formula	case	method	remark	change in the ideal tensile strength from the perfect crystal's (that being pulled the same way in its smallest cell) [%]
Σ3 (111)[1-10] symmetric tilt grain boundary in CsCl-type IrAl	pulled along its normal at 0 K with the lateral lattice held, 32-site bicrystal 4.2 Å across at its narrowest with boundaries 14 Å apart	RPBE	not checked against measurements	-18.0
the (10-12)[1-210] symmetric tilt grain boundary in hcp Ru	pulled along its normal at 0 K with the lateral lattice held, 32-site bicrystal 2.7 Å across at its narrowest with boundaries 13 Å apart	DFT (r2SCAN)	not checked against measurements; too small to tell from the scatter between runs	-9.0
Σ9 (114)[1-10] symmetric tilt grain boundary in bcc Mo	pulled along its normal at 0 K with the lateral lattice held, 36-site bicrystal 4.5 Å across at its narrowest with boundaries 14 Å apart	DFT (PBEsol)	not checked against measurements	-30.0
the (101)[010] symmetric tilt grain boundary in C11b WSi2	pulled along its normal at 0 K with the lateral lattice held, 24-site bicrystal 3.2 Å across at its narrowest with boundaries 12 Å apart	DFT (r2SCAN)	not checked against measurements; too small to tell from the scatter between runs	-9.7